DFT results

formula, space group, functional, formation enthalpy [eV per atom]
Hf2ReRh, P4/mmm, RPA@r2SCAN, -0.71